Relaxed structures from a DFT study of As on In's site at the In core of the 30° Shockley partial in InP (F-43m)

They can include metastable forms and reference structures, such as a clean host or a free molecule. Learned potentials proposed many of the starting structures, and made any amorphous part.

The defect in the dipole's cell (AsIn287P288), relaxed in r2SCAN:
576
Lattice="22.3452 -20.4671 0.9988 21.172 20.4671 -0.9253 0 0 16.707" pbc="T T T"
P 13.007 9.791 -0.408
In 27.545 7.227 -0.257
P 27.516 9.778 -0.256
In 15.433 10.632 -0.279
In 29.914 10.632 -0.336
P 15.466 13.201 -0.256
P 17.895 6.389 -0.228
P 25.145 6.375 -0.194
In 20.311 7.227 -0.193
P 20.285 9.783 -0.21
In 22.697 10.629 -0.205
P 22.701 13.185 -0.166
In 17.893 14.041 -0.174
In 25.107 14.035 -0.2
In 25.212 3.822 -0.134
P 17.963 16.603 -0.075
P 25.131 16.589 -0.116
In 20.39 17.468 -0.058
In 15.859 0.44 0.036
In 22.953 0.415 0.033
P 13.522 -0.483 0.141
In 28.005 -2.984 0.236
P 32.957 -3.739 0.345
In 13.551 -3.036 0.293
In 11.18 -6.567 0.484
In 32.947 -6.336 0.479
P 11.228 -4.054 0.494
P 8.743 -7.295 0.622
In 6.349 -3.009 0.738
In 35.374 -2.948 0.81
P 6.389 -0.446 0.872
As 33.478 0.713 0.898
In 4.057 0.468 0.991
P 42.935 -0.437 1.107
In 40.545 0.434 1.18
P 4.406 3.002 1.242
P 35.552 -0.338 1.316
In 6.862 3.831 1.304
P 6.923 6.389 1.418
In 35.982 3.875 1.466
P 35.958 6.416 1.542
P 9.973 -0.64 1.637
In 9.363 7.204 1.616
P 11.893 2.92 1.717
P 33.583 2.946 1.685
In 31.152 7.272 1.713
P 31.141 9.814 1.738
In 11.797 10.668 1.661
In 14.303 3.823 1.845
P 14.245 6.382 1.762
P 28.763 6.397 1.83
In 16.667 7.229 1.85
P 16.653 9.791 1.82
In 26.31 10.629 1.839
In 28.805 3.848 1.86
P 21.524 6.378 1.903
In 23.931 7.227 1.891
P 23.904 9.781 1.881
In 19.074 10.631 1.878
P 19.094 13.191 1.915
P 26.307 13.183 1.874
In 21.51 14.043 1.932
P 31.604 -0.3 2.035
P 19.185 2.976 1.954
P 26.426 2.97 1.96
In 21.594 3.824 1.969
P 21.568 16.601 2.024
In 23.981 17.467 1.998
P 24.199 -0.439 2.12
In 12.245 0.41 2.144
In 19.35 0.427 2.135
In 26.595 0.42 2.091
In 21.947 -16.611 2.246
P 16.952 -0.428 2.185
P 19.531 -17.475 2.294
P 22.011 -14.054 2.332
In 24.431 -13.201 2.338
In 21.999 -6.392 2.338
P 21.937 -3.836 2.264
In 17.105 -2.98 2.298
In 24.349 -2.992 2.272
In 17.202 -13.2 2.387
P 17.2 -10.648 2.421
P 24.457 -10.639 2.369
In 19.611 -9.795 2.372
In 26.88 -9.789 2.415
P 19.587 -7.239 2.355
P 26.884 -7.22 2.383
In 14.757 -6.405 2.445
P 14.712 -3.851 2.407
P 29.294 -3.772 2.354
In 31.73 -2.906 2.4
In 29.31 -6.358 2.456
In 9.965 -3.104 2.478
P 31.729 -10.683 2.559
In 12.379 -9.818 2.563
P 12.361 -7.272 2.608
P 34.163 -7.215 2.595
In 7.536 -6.439 2.715
In 36.592 -6.384 2.81
P 7.562 -3.89 2.776
In 7.822 0.428 2.803
P 36.637 -3.8 2.89
In 39.093 -2.993 3.006
P 2.967 -0.44 3.099
P 39.256 -0.428 3.227
In 0.582 0.438 3.157
In 36.895 0.513 3.379
P 8.134 2.927 3.375
P 37.107 3.044 3.577
In 10.594 3.721 3.747
P 10.585 6.309 3.726
In 34.781 7.257 3.654
In 32.355 3.858 3.797
P 32.38 6.401 3.766
In 13.001 7.211 3.832
P 13.007 9.789 3.769
In 29.927 10.655 3.829
P 17.888 6.377 3.95
In 27.545 7.244 3.918
P 27.525 9.795 3.918
In 15.428 10.645 3.894
P 15.45 13.218 3.912
P 15.528 2.97 3.97
P 29.991 3.002 3.973
In 17.952 3.818 4.027
In 25.209 3.831 4.037
P 25.148 6.383 3.979
In 20.305 7.223 3.986
P 20.287 9.782 3.967
In 22.7 10.633 3.973
P 22.716 13.193 4.01
In 17.881 14.045 3.998
In 25.126 14.051 3.977
In 30.22 0.473 4.116
P 22.816 2.97 4.064
P 17.938 16.609 4.093
P 25.191 16.612 4.059
In 20.366 17.464 4.116
P 20.588 -0.438 4.208
P 27.841 -0.438 4.184
In 15.661 0.424 4.235
In 22.979 0.42 4.191
P 23.13 -17.473 4.332
In 25.555 -16.611 4.337
In 20.722 -2.99 4.345
In 18.36 -16.596 4.395
P 25.629 -14.054 4.431
In 20.81 -13.194 4.425
P 23.22 -7.233 4.433
In 18.38 -6.396 4.446
P 18.322 -3.843 4.378
P 25.589 -3.833 4.376
In 28.009 -2.99 4.418
P 13.223 -0.438 4.368
P 18.394 -14.044 4.47
In 28.057 -13.21 4.497
P 20.82 -10.638 4.459
P 28.091 -10.645 4.514
In 16.003 -9.804 4.521
In 23.237 -9.792 4.453
P 15.977 -7.255 4.515
In 25.641 -6.394 4.459
In 13.479 -2.987 4.473
P 13.602 -10.672 4.615
In 30.519 -9.801 4.626
P 30.53 -7.22 4.567
P 32.982 -3.745 4.557
In 11.117 -6.359 4.668
In 32.951 -6.344 4.662
P 11.061 -3.771 4.688
P 8.737 -7.263 4.795
In 6.436 -3.002 4.906
In 35.429 -3.009 5.01
P 6.733 -0.443 4.997
In 4.29 0.426 5.134
P 42.852 -0.441 5.275
In 40.466 0.437 5.341
P 35.716 -0.454 5.438
P 4.443 2.981 5.408
In 6.885 3.813 5.46
P 6.933 6.377 5.58
In 35.988 3.943 5.7
P 35.977 6.472 5.748
In 9.366 7.202 5.783
In 11.796 10.664 5.839
In 33.56 0.664 5.913
P 11.843 2.883 5.924
P 33.574 3.146 5.909
P 14.231 6.36 5.943
In 31.154 7.26 5.866
P 31.141 9.805 5.893
In 14.274 3.792 6.034
P 28.758 6.402 6
In 16.655 7.22 6.023
P 16.647 9.785 5.989
In 26.309 10.623 6.016
P 19.192 2.975 6.127
P 26.409 2.969 6.131
In 21.6 3.822 6.144
In 28.781 3.858 6.064
P 21.527 6.376 6.078
In 23.934 7.224 6.07
P 23.903 9.777 6.058
In 19.07 10.628 6.051
P 19.092 13.191 6.081
P 26.301 13.175 6.057
In 21.509 14.044 6.101
In 26.569 0.419 6.249
P 21.57 16.604 6.185
In 23.984 17.477 6.154
P 16.971 -0.438 6.281
P 24.178 -0.443 6.29
P 31.378 -0.447 6.264
In 19.363 0.425 6.269
In 21.932 -16.611 6.426
P 21.934 -3.836 6.446
In 24.345 -2.995 6.449
P 19.514 -17.478 6.474
P 22 -14.055 6.508
In 24.419 -13.2 6.516
P 24.446 -10.642 6.545
P 19.587 -7.232 6.54
In 22 -6.391 6.518
P 14.712 -3.861 6.532
P 29.251 -3.828 6.541
In 17.103 -2.989 6.453
In 17.22 -13.173 6.576
P 17.207 -10.627 6.609
In 19.619 -9.785 6.554
In 26.87 -9.803 6.595
P 26.863 -7.24 6.561
In 14.761 -6.413 6.601
In 29.286 -6.398 6.641
In 31.683 -3.003 6.613
In 12.102 0.398 6.564
P 31.728 -10.686 6.732
In 12.378 -9.828 6.695
P 12.363 -7.283 6.693
P 34.162 -7.223 6.779
In 7.531 -6.455 6.904
In 9.929 -3.1 6.916
In 36.593 -6.403 7.007
P 7.531 -3.91 6.997
P 36.643 -3.833 7.112
In 39.091 -3.005 7.195
P 2.987 -0.427 7.183
In 7.68 0.445 7.229
In 0.591 0.436 7.266
P 39.284 -0.444 7.432
In 36.918 0.465 7.59
P 8.089 2.963 7.577
P 9.931 -0.631 7.744
P 37.103 3.014 7.765
In 10.562 3.74 7.941
P 10.575 6.321 7.904
In 34.765 7.305 7.853
P 13.006 9.787 7.947
In 32.32 3.955 8.014
P 32.352 6.484 7.962
In 12.996 7.211 8.01
In 29.919 10.624 7.998
P 15.559 2.973 8.144
P 29.981 3.003 8.144
P 17.895 6.39 8.124
In 27.546 7.229 8.104
P 20.285 9.784 8.143
P 27.517 9.778 8.096
In 15.433 10.631 8.073
P 15.465 13.198 8.095
P 22.811 2.965 8.245
In 17.969 3.836 8.199
In 25.209 3.819 8.225
P 25.146 6.373 8.157
In 20.312 7.227 8.162
In 22.697 10.629 8.15
P 22.699 13.185 8.187
In 17.891 14.039 8.175
In 25.105 14.035 8.153
P 25.13 16.589 8.236
In 30.098 0.461 8.301
P 17.963 16.6 8.268
In 20.389 17.468 8.291
P 27.741 -0.452 8.357
P 20.547 -0.432 8.389
In 15.862 0.44 8.39
In 22.952 0.413 8.368
P 23.135 -17.477 8.497
In 25.562 -16.618 8.496
In 20.706 -2.983 8.521
P 13.524 -0.483 8.495
In 18.343 -16.607 8.579
P 25.63 -14.06 8.596
In 20.808 -13.201 8.607
P 20.819 -10.645 8.637
In 23.235 -9.8 8.634
P 23.214 -7.243 8.611
In 18.368 -6.385 8.625
In 25.631 -6.404 8.639
P 18.3 -3.831 8.557
P 25.569 -3.846 8.553
In 13.551 -3.036 8.646
In 27.983 -2.999 8.601
P 18.396 -14.053 8.652
In 28.062 -13.229 8.665
P 28.09 -10.661 8.689
In 15.991 -9.785 8.703
P 15.96 -7.233 8.697
P 30.527 -7.237 8.747
P 32.982 -3.763 8.748
P 13.578 -10.616 8.799
In 30.517 -9.815 8.805
In 11.181 -6.569 8.834
In 32.948 -6.351 8.846
P 11.229 -4.055 8.846
P 8.745 -7.301 8.966
In 6.349 -3.01 9.091
In 35.42 -2.934 9.198
P 6.388 -0.448 9.224
In 4.053 0.465 9.342
P 42.937 -0.438 9.443
In 40.546 0.427 9.509
P 35.597 -0.389 9.605
P 4.405 2.999 9.595
In 6.861 3.827 9.658
P 6.921 6.385 9.772
In 35.924 3.901 9.875
P 35.974 6.445 9.912
P 9.973 -0.641 9.991
In 9.361 7.198 9.97
In 11.796 10.659 10.019
P 11.893 2.919 10.071
P 33.521 3.128 10.051
P 14.245 6.381 10.116
In 31.138 7.3 10.068
P 31.135 9.838 10.085
In 14.303 3.822 10.198
P 28.761 6.391 10.186
In 16.667 7.228 10.203
In 23.937 7.223 10.248
P 16.653 9.79 10.173
P 23.907 9.779 10.235
In 19.074 10.631 10.23
In 26.314 10.628 10.194
P 26.308 13.181 10.227
P 19.189 2.976 10.308
P 26.422 2.968 10.317
In 21.599 3.821 10.327
In 28.809 3.837 10.265
P 21.528 6.376 10.256
P 19.092 13.191 10.266
In 21.508 14.043 10.285
P 31.26 -0.46 10.357
In 26.547 0.416 10.443
P 21.566 16.602 10.376
In 23.979 17.467 10.351
P 16.958 -0.426 10.538
P 24.161 -0.448 10.469
In 12.245 0.408 10.498
In 19.359 0.427 10.488
P 19.526 -17.484 10.646
In 21.939 -16.619 10.599
P 21.925 -3.84 10.616
In 24.335 -2.999 10.625
P 22.006 -14.063 10.685
In 17.208 -13.184 10.75
In 24.425 -13.214 10.692
P 24.444 -10.655 10.723
In 19.615 -9.79 10.727
P 26.853 -7.254 10.738
P 19.584 -7.237 10.709
In 21.995 -6.394 10.692
P 29.224 -3.848 10.715
In 17.107 -2.978 10.651
In 33.497 0.664 10.696
P 17.205 -10.635 10.777
In 26.866 -9.815 10.769
In 14.758 -6.4 10.8
In 29.274 -6.41 10.814
P 14.714 -3.847 10.76
In 9.965 -3.104 10.831
In 31.638 -2.969 10.757
P 31.727 -10.691 10.914
In 12.378 -9.809 10.922
P 12.361 -7.264 10.962
P 34.165 -7.229 10.958
In 7.54 -6.447 11.065
P 7.562 -3.895 11.127
In 36.597 -6.406 11.174
In 7.82 0.424 11.157
P 36.658 -3.84 11.263
In 39.106 -3.013 11.363
P 2.962 -0.44 11.45
In 0.574 0.434 11.506
P 39.351 -0.46 11.581
In 36.967 0.38 11.689
P 8.133 2.924 11.73
P 37.097 2.96 11.915
In 34.777 7.278 12.017
In 10.593 3.719 12.1
P 10.584 6.306 12.081
P 32.35 6.512 12.15
P 13.008 9.784 12.126
In 32.374 3.989 12.172
In 13.001 7.207 12.187
In 29.927 10.657 12.19
P 15.53 2.969 12.324
P 30.037 2.965 12.325
P 17.889 6.376 12.303
P 25.154 6.379 12.336
In 20.307 7.223 12.339
In 27.554 7.24 12.279
P 20.288 9.782 12.32
P 27.527 9.792 12.274
In 15.43 10.636 12.253
In 22.701 10.633 12.326
P 15.455 13.205 12.276
In 25.126 14.051 12.33
P 22.821 2.969 12.424
In 17.954 3.817 12.381
In 25.218 3.824 12.403
P 22.716 13.193 12.363
In 17.883 14.037 12.357
P 25.19 16.612 12.412
In 30.1 0.387 12.475
P 17.946 16.597 12.456
In 20.368 17.461 12.474
P 27.723 -0.458 12.557
P 20.59 -0.437 12.569
In 15.665 0.424 12.589
In 22.982 0.419 12.559
P 23.128 -17.477 12.684
In 18.32 -16.622 12.742
In 25.553 -16.616 12.69
P 25.556 -3.852 12.731
P 18.322 -3.839 12.734
In 20.722 -2.988 12.702
P 13.225 -0.437 12.722
P 18.392 -14.064 12.821
P 25.628 -14.059 12.785
In 20.803 -13.207 12.779
P 20.814 -10.649 12.813
In 23.23 -9.803 12.808
P 23.206 -7.246 12.788
In 18.383 -6.392 12.802
In 25.625 -6.409 12.815
In 13.48 -2.985 12.827
In 27.969 -3.003 12.773
In 28.055 -13.215 12.852
P 28.09 -10.651 12.868
In 16.008 -9.793 12.877
P 15.98 -7.246 12.871
P 30.531 -7.229 12.919
P 32.986 -3.738 12.891
P 13.607 -10.652 12.974
In 30.519 -9.806 12.981
In 11.116 -6.355 13.024
In 32.948 -6.327 13.011
P 11.062 -3.767 13.042
P 8.737 -7.261 13.15
In 6.436 -3.005 13.259
In 35.449 -2.98 13.358
P 6.729 -0.445 13.351
In 4.284 0.425 13.489
In 33.571 0.649 13.503
P 42.871 -0.445 13.641
In 40.486 0.428 13.713
P 35.817 -0.475 13.824
P 4.442 2.98 13.763
In 6.884 3.813 13.814
P 6.933 6.377 13.936
In 35.954 3.901 14.014
P 35.986 6.444 14.087
In 9.366 7.203 14.138
P 33.571 3.099 14.226
In 11.795 10.668 14.191
P 11.842 2.883 14.278
P 14.232 6.358 14.298
In 31.142 7.29 14.258
P 16.65 9.781 14.348
P 31.136 9.83 14.27
In 14.273 3.791 14.388
In 28.824 3.832 14.395
P 21.528 6.376 14.432
P 28.762 6.388 14.361
In 16.656 7.217 14.378
In 23.935 7.223 14.422
P 23.904 9.777 14.411
In 19.071 10.626 14.406
In 26.31 10.624 14.369
P 19.095 13.188 14.441
P 26.301 13.175 14.41
P 31.45 -0.385 14.545
P 19.193 2.975 14.483
P 26.432 2.972 14.497
In 21.601 3.822 14.5
In 21.511 14.043 14.457
P 21.572 16.603 14.544
In 23.984 17.477 14.51
P 16.973 -0.437 14.637
In 19.366 0.426 14.628
In 26.568 0.421 14.648
P 24.177 -0.442 14.671
P 19.514 -17.483 14.817
In 21.928 -16.615 14.776
P 21.931 -3.837 14.804
In 17.105 -2.987 14.809
In 24.342 -2.994 14.809
P 22.001 -14.058 14.862
In 17.217 -13.182 14.92
In 24.418 -13.201 14.87
P 24.446 -10.643 14.899
In 19.618 -9.788 14.907
In 26.87 -9.802 14.948
P 19.587 -7.235 14.895
P 26.864 -7.24 14.913
In 21.999 -6.392 14.874
P 14.713 -3.858 14.887
P 29.248 -3.823 14.878
In 31.658 -2.913 14.896
In 12.102 0.398 14.918
P 17.209 -10.633 14.961
In 14.762 -6.409 14.957
In 29.286 -6.389 14.984
P 31.729 -10.685 15.088
In 12.378 -9.819 15.053
P 12.363 -7.275 15.05
P 34.162 -7.217 15.127
In 7.531 -6.455 15.261
In 9.928 -3.1 15.27
In 36.594 -6.403 15.364
P 7.531 -3.91 15.351
P 36.649 -3.832 15.466
P 2.989 -0.427 15.544
In 39.098 -3.008 15.553
In 0.593 0.436 15.633
In 7.679 0.445 15.582
P 39.314 -0.453 15.817
In 36.935 0.428 15.928
P 8.089 2.963 15.93
P 9.93 -0.631 16.099
P 37.12 2.983 16.079
In 34.773 7.297 16.177
In 10.562 3.741 16.294
In 32.387 3.917 16.319
P 10.575 6.323 16.258
P 32.371 6.455 16.328
In 12.997 7.214 16.362
P 15.558 2.973 16.497
P 30.029 2.998 16.498
In 30.216 0.45 16.622
P 22.814 2.967 16.601
In 17.968 3.836 16.552
P 27.831 -0.433 16.733
In 25.562 -16.615 16.85
P 20.549 -0.431 16.751
P 23.134 -17.475 16.851
In 18.351 -16.613 16.922
P 18.301 -3.831 16.913
P 25.588 -3.834 16.909
In 20.707 -2.983 16.879
P 18.397 -14.059 16.998
P 25.632 -14.057 16.95
In 20.809 -13.201 16.959
In 28.063 -13.222 17.019
P 28.093 -10.654 17.043
P 20.822 -10.644 16.991
In 23.238 -9.795 16.988
P 23.223 -7.237 16.965
In 18.369 -6.386 16.98
In 25.641 -6.393 16.992
P 13.581 -10.623 17.15
In 15.993 -9.789 17.052
P 15.961 -7.236 17.051
P 30.529 -7.223 17.094
In 30.519 -9.804 17.158
